Computed values

surface obtained by adding 1.2 O atoms per nm² to bare W(110), recoil ejection of WO from the surface, kick along the outward normal to the group WO as a whole with ligands that it shared with its neighbours, which has 10 W-W and 2 O-W bonds to the surface and whose W lies 1.16 Å below the highest atom, 0.85 nm² cell at 0 K; PBEsol on r2SCAN geometries (remark: the same calculation in r2SCAN missed its lab check on differences between elements' cohesive energies); unrelaxed removal energy of neutral WO (all atoms fixed): 13.62 eV
HfZrO4 (No. 7), Sc-for-Hf substitution adjacent to the H interstitial (Sc_Hf–H_i), total spin moment of 1 μB in the -1 charge state and 0 μB in the -2 charge state; HISS (remark: one charge is never the lowest (negative U); this method missed its lab check); E(-/2-) - E_VBM: 3.59 eV; E_CBM - E(-/2-): 2.91 eV
the aqueous conversion of [Ru(C3H2O4)(OH)(H2O)4]⁻ (octahedral, singlet, ligand bound by 1 carboxyl O) to [Ru(C3H2O4)(OH)(H2O)3]⁻ (octahedral, singlet, ligand bound by 2 carboxyl O), balanced by liquid water; ligand, in any protonation state: malonate; r2SCAN-D4/SMD//B3LYP-D4 with no outer waters (remark: not checked against measurements); standard Gibbs energy change at 25 °C: -15.9 kJ mol⁻¹
transition state in the aqueous cleavage of the Si-H bond of SiH(SiH3)2-H (a cluster model of silicon) by HF, no further explicit waters, etchant at 1 mol/L, direct path with no adduct; at this point: Si-F forms, Si-H breaks and H transfer; B3LYP-D4/C-PCM; length of the Si–H bond to the leaving group: 1.714 Å; imag. freq. (abs. value): 790 1/cm; length of the forming Si–F bond: 2.179 Å; forming bond–leaving group bond angle: 69 °
CoSi2 (No. 225), Co randomly substituted for Si, defects on 12.1 out of 100 sites in the crystal or 18% of silicon positions, ferromagnetic start, no atomic motion, orientational average, majority and minority spins conducting in parallel; PBEsol + Kubo-Greenwood (remark: spin mixing could raise it); residual resistivity ρ0: 175 uOhm cm; residual resistivity per unit defect concentration: 14 μΩ cm per % of sites
F out-diffusion at the stepped Rh(211) surface, F adlayer at 5.6 at./nm² (4 at./cell), only the most weakly held atom starting below the surface, from its energetically preferred site within a depth of 2.15 Å to its preferred surface site; RPBE + harmonic transition-state theory on rescaled rev-vdW-DF2 geometries and vibrations (remark: not checked against measurements; metastable, as a structure with a displaced host atom lies lower; the saddle leads to a state with a displaced host atom; almost no barrier, so only a formal rate); log₁₀ rate constant (s⁻¹) at 200 °C: 13.0; log₁₀ rate constant (s⁻¹) at 300 °C: 13.1; log₁₀ rate constant (s⁻¹) at 400 °C: 13.1
baddeleyite-type HfO2, Ca-for-Hf substitution adjacent to a Zr-for-Hf substitution (CaHf–ZrHf), charge -1, spin 1/2, about C1 symmetry, nucleus: Hf with 7 O at 2.03 to 2.27 Å, 3.99 Å from the atom with the most spin; PBEsol on HSE06 geometries (remark: this charge is never the stable one; the isotropic part lacks core polarization); A_iso(¹⁷⁷Hf): 3.03 MHz; ¹⁷⁷Hf anisotropic hyperfine parameter b (A∥ = a + 2b): 4.17 MHz
amorphous In-Ga oxide (In:Ga = 1:5), O atom (bonded to 4 Ga; 2.75 Å from the defect) at an O vacancy (charge +2; the missing O was bonded to 1 In and 2 Ga; nearest metals Ga at 2.2 Å, In at 2.3 Å, Ga at 2.7 Å, Ga at 2.9 Å and Ga at 3.3 Å); LAK on r2SCAN geometries (remark: such values missed their lab check; a learned potential made the glass); ¹⁷O quadrupole coupling constant (C_Q): -3.81 MHz
β-Si3N4(0001) with 6.0 × 10¹⁴ NH2/cm² and 6.0 × 10¹⁴ NH/cm², etch step (*N)2(*NH)Si(OH) + HF(g) + H2O(g) → (*N)2SiF(OH)···*NH2 + H2O(g) (HF adding across the Si-N back bond (to *NH), with H2O as the proton's relay), periodic slab with a lateral area of 1.50 nm²; HSE06-D3(BJ)//r2SCAN+rVV10 with a ωB97M-V cluster correction (remark: r2SCAN+rVV10 missed its lab check on barriers; a proton is already shared or passed in the adsorbed state); Ea from the start of the path: 1.42 eV
the reaction AlI3* → AlI2* + I* on Al/Sc-terminated Al3Sc(111) precovered with 16.4 Al per nm², 1.16 nm² cell; rev-vdW-DF2 (remark: this method missed its lab check on clean surfaces' barriers; the surface itself rearranges; the layer rearranges into a lower form than its reference; an adsorbed state may be short-lived; counts from the reactant's rearranged layer); Ea from the adsorbed reactant: 0.04 eV
α-cristobalite SiO2(101) with 4.9 single silanols per nm², O atom (in C4H12NO3Si; bonded to O and C) of the adsorbed product of the step O-SiMe2(NMe2)* + O3 → O-SiMe(NMe2)(OOOMe)* (earlier: SiMe2(NMe2)2 binds at O-H and loses NMe2 as HNMe2), coverage 0.61 per nm²; PBEsol ΔSCF on r2SCAN+rVV10 geometries (remark: not checked against measurements; the product may have lower forms; less sure, as electrons probably drifted into a level that the hole pulls down); BE(O 1s) − BE(O 1s, O bonded to O in O3 gas): -2.28 eV
adsorbate-free Mo(110), O atom (bonded to C and Hf, and to Mo of the surface; one of 3 alike) of intact adsorbed Hf(OtBu)4, θ = 0.65 nm⁻²; PBEsol ΔSCF on r2SCAN+rVV10 geometries (remark: not checked against measurements); core-level O 1s binding-energy shift (relative to O bonded to C and Hf in gaseous Hf(OtBu)4, after adding the adsorbate-free surface's work function): -0.20 eV
Mo2C (Pbcn), dissolved Li, rich limits set by the pure elements or spontaneous vacancies, ignoring other compounds; r²SCAN (remark: not checked against measurements); equilibrium interstitial diffusion activation energy Q in the Mo-rich limit, measured from its lowest-energy site: 3.81 eV; equilibrium interstitial diffusion activation energy Q in the C-rich limit, measured from its lowest-energy site: 4.07 eV
wurtzite AlN (P63mc), C on N's site next to Ga on Al's site, charge 0, spin 1/2, about C1 symmetry, nucleus: Al with 3 N at 1.88 to 1.91 Å and 1 C at 1.94 Å, 1.94 Å from the atom with the most spin; HSE06; ²⁷Al CQ: 4.22 MHz; EFG asymmetry parameter η: 0.78; net unpaired spin inside the atomic Voronoi polyhedron: 0.011 electrons; s-orbital spin population in the atom's PAW sphere: -0.002 electrons; atomic p spin population ρp (PAW sphere): 0.001 electrons; d contribution to the site's PAW-sphere spin magnetisation: 0.005 electrons
amorphous gallium zinc oxide with an atomic Ga:Zn ratio of 1:2, O atom (neighbours Zn at 1.95 Å (which has 4 O), Zn at 1.98 Å (3 O), Ga at 2.00 Å (4 O), Zn at 2.10 Å (4 O); 2.28 Å from the defect) at an O vacancy (charge 0; the missing O was bonded to 2 Ga and 2 Zn; nearest metals Ga at 1.5 Å, Zn at 1.5 Å, Ga at 1.9 Å, Zn at 2.9 Å and Ga at 3.5 Å), broadening = 1 eV, energy calibrated to expt. ZnO peak; LAK with a full core hole on r2SCAN geometries (remark: such values missed their lab check; a learned potential made the glass); O K-edge absorption onset at a cross section of 0.25 Mb: 531.16 eV; O K-edge XAS intensity-weighted average energy (IWAE, 528–548 eV): 538.57 eV; energy position of peak 1 of 4 in the O K-edge X-ray absorption near-edge structure: 533.5 eV; energy of the 2nd of 4 maxima in the oxygen K-edge X-ray absorption spectrum: 536.6 eV; oxygen K-edge NEXAFS peak position (3rd peak out of 4): 539.5 eV; E_peak (O K-edge XAS, peak 4 of 4): 542.9 eV
NbSi2 (No. 180), Na diffusion by exchange with a vacancy, replacing silicon, with a silicon-site vacancy as its partner; RPBE on r2SCAN geometries (remark: not checked against measurements; activation energies built on it missed their lab check); Em along [001]: 1.40 eV; upper-bound activation energy for migration in three dimensions: 1.55 eV; highest transition-state energy among the impurity hops, referenced to the ground-state impurity–vacancy complex: 0.08 eV
the aqueous cleavage of the Si-N bond of Si(OH)3-NHSi(OH)3 (a cluster model of silicon nitride) by H2F3⁻, 3 further explicit waters, etchant at 1 mol/L, an alternative to the lowest path found, associative path; ωB97M-V/C-PCM//B3LYP-D4 (remark: this method missed its lab check; ωB97M-V's Si-N barriers are far below those from measured etch rates); effective activation Gibbs energy at 25 °C (maximum rise above the lowest preceding minimum, reactants included): 46.9 kJ mol⁻¹
Ni (Fm-3m), A step (close-packed, with a square microfacet) on the (111) surface, unreconstructed, one layer high, from the vicinal (557) surface with terraces 12.0 Å wide; PBEsol (remark: such dipoles came out smaller than the few measured ones); step dipole moment per repeat unit (positive when it reduces the work function): 0.135 D
Al2O3 on As-terminated GaAs(001), As atom (bonded to 2 Ga at 2.48 to 2.54 Å and 1 As at 2.48 Å; 0.0 Å from the defect's centre; 1.2 Å into the GaAs from the interface) at an As dangling bond (backed by two Ga and one As) (charge -1; 1.2 Å into the GaAs from the interface) in a stack; r2SCAN ΔSCF on HSE06 geometries (remark: atoms' shifts narrowly missed their lab check; one small model of the interface); defect-induced shift in the As 3d binding energy of the same atom: -1.33 eV
hydroxylated w-ZnO(0001) with a bridging OH coverage of 5.6 nm⁻², surface O atom (bonded to H and Zn, and to Sn of the adsorbate; donating an H bond to O; 0.6 Å above the adsorbate-free surface's top heavy atom) beside the adsorbed product of the step O-SnCl3* + H2O → O-SnCl2(OH)* + HCl (earlier: SnCl4 binds at O-H and loses Cl as HCl), θ = 0.92 nm⁻²; r2SCAN on r2SCAN+rVV10 geometries (remark: the slab has an unscreened polarization field; the product may have lower forms); net Bader charge of the oxygen atom in the ground state: -1.29 e; final-state Bader charge of O, including the core-hole charge: -0.82 e
amorphous In-Ga oxide (In:Ga = 1:2), Ga atom (bonded to 5 O; 3.41 Å from the defect) at an O vacancy with two H 3.5 and 4.1 Å away (charge 0; as two H on metals; the missing O was bonded to 1 In and 2 Ga; the metals nearest to the vacant site are Ga at 2.0 Å, In at 2.0 Å, Ga at 2.3 Å, In at 3.0 Å and In at 3.5 Å); LAK on r2SCAN geometries (remark: such values missed their lab check; a learned potential made the glass); ⁷¹Ga quadrupole coupling constant (C_Q): -15.0 MHz
polar Pca2₁ phase of Hf0.25Zr0.75O2 with 12.5 cat.% Al and compensating vacancies on 3.12% of O sites, no applied stress, random alloy modelled by one Zr21Hf7Al4O62 SQS, single-domain, axis convention: 1 the longest axis, 3 parallel to P on the fluorite-referenced branch; r2SCAN+rVV10 (remark: not checked against measurements; a more distorted form of the stress-free polar phase is lower); piezoelectric coefficient e31: -2.28 C/m²; piezoelectric coefficient e32: -2.45 C/m²; piezoelectric coefficient e15: -0.08 C/m²; piezoelectric coefficient e24: 0.60 C/m²
six-coordinate site of α-AlF3(01-12), reaction Al(CF3COO)* + F* + CF3COOH(g) → Al(CF3COO)2* + HF(g) at a top Al atom (originally bonded to 6 F), lateral cell area of 1.92 nm²; rev-vdW-DF2//r2SCAN+rVV10 (remark: not checked against measurements; a state may be metastable); reaction energy of the ligand uptake step: 0.10 eV
anosovite-type Ta3N5, Ir-for-Ta substitution (IrTa), site 8f (6 × N, mean bond length 2.09 Å); r²SCAN (remark: this charge state isn't settled); iridium Bader net charge at a total defect charge of +1: 1.67 e; iridium Bader net charge at a total defect charge of 0: 1.54 e
AlAs, As vacancy adjacent to the H interstitial (V_As–H_i), charge +2, C3v symmetry, local vibrational mode: the 3rd highest of 3, mostly of atoms other than the defect's H, in a phonon gap; r²SCAN; fractional contribution to the kinetic energy of the mode from one aluminum atom located 1.66 Å from the defect hydrogen: 0.63; mode kinetic energy fraction on the top contributor of 3 nearby As atoms: 0.08; modal KE fraction (nearby As, 2nd highest value of 3): 0.08; fraction of the mode's kinetic energy on a nearby As atom (3rd largest contribution among 3 such atoms): 0.08; mode kinetic energy fraction on the defect H: 0.02
MgAl2O4 (No. 227), brittle cleavage parallel to the (111) crystallographic plane, spinel structure, a corrugated cut whose sides interlock by 0.65 Å, with Mg outermost on one side and O on the other; r²SCAN (remark: not checked against measurements; may depend on the slab's thickness); relaxed work of separation W_sep in the 1×1 surface cell (both surfaces combined): 5.59 J/m^2
Mo3Si (No. 223), B diffusing interstitially; r²SCAN (remark: not checked against measurements); 3D migration energy barrier Em without zero-point correction: 0.39 eV; zero-point-corrected energy barrier to three-dimensional migration: 0.35 eV
4H-SiC (P63mc), vanadium (V, which isn't a vacancy) on Si's site, in its lowest form at each charge; DD-r2SCAN (remark: not checked against measurements); minimum eigenvalue of the elastic dipole tensor P(q = +1), electron chemical potential at the VBM (positive for a defect that expands the host): -0.5 eV; P2 (principal elastic dipole components ordered P1 ≤ P2 ≤ P3, positive = expansive), q = +1, EF = E_VBM: 4.7 eV; highest elastic dipole principal value for the defect with charge +1, Fermi level at the top of the valence band (expansion positive): 4.7 eV
CuAu-I ordered InGaAs2 (No. 115), Os-for-Ga substitution (OsGa), alloy with ordered site occupancies, energetically preferred defect structure taken separately for each charge; HSE06 (remark: not checked against measurements); variation in defect formation energy with Fermi level at the top of the valence band, charge state +1, isotropic volume change of -1.5%: -14 meV; variation in defect formation energy with Fermi level at the top of the valence band, charge state +1, isotropic volume change of +1.5%: 14 meV; change in defect formation energy at -2% biaxial strain in the (001) plane for charge state +1, with the Fermi level at the VBM: 40 meV; change in defect formation energy at +2% biaxial strain in the (001) plane for charge state +1, with the Fermi level at the VBM: 1 meV; E_form(ε = -1%) − E_form(ε = 0), uniaxial σ ∥ [100] in tetragonal indexing, q = +1, EF = EV: 48 meV; E_form(ε = +1%) − E_form(ε = 0), uniaxial σ ∥ [100] in tetragonal indexing, q = +1, EF = EV: 26 meV
a free-standing (100) film of 7 cation layers cut from rock salt (Fm-3m) MgO, 3×3 cell, bare, doped with 1 Zn for Mg per 79 Å² cell, dopants in the middle layers; LDA on r2SCAN+rVV10 geometries (remark: not checked against measurements); solution energy (taking up wurtzite ZnO and giving off rock-salt MgO): 0.139 eV per Zn; abs. change in face-to-face E_vac offset (doped vs. undoped): 0.00 eV
alpha-Al2O3 (R-3c), interstitial W, net spin 0 μB at charge 0 and 1 μB at charge -1; HSE06 (remark: a lower electronic state was found; one charge is never the lowest (negative U); such values missed their lab check); relaxation energy in charge state 0, from the equilibrium geometry of charge state -1: 3.07 eV
amorphous InGaZnO4, Zn atom (bonded to 4 O; to 5 O without the defect; 2.38 Å from the defect) at an O vacancy with one H 3.5 Å away (charge -1; as H on metal; the missing O was bonded to 3 In and 1 Zn; the metals nearest to the vacant site are Zn at 1.5 Å, Zn at 1.7 Å, Zn at 1.8 Å, Zn at 2.4 Å and Zn at 3.2 Å); HSE06 on r2SCAN geometries (remark: such values missed their lab check; a learned potential made the glass; metals trap two of the electrons, and in HSE06 such forms are almost never as stable as charge +1; includes a lasting rearrangement of the glass); ⁶⁷Zn quadrupolar coupling constant C_Q: 27.2 MHz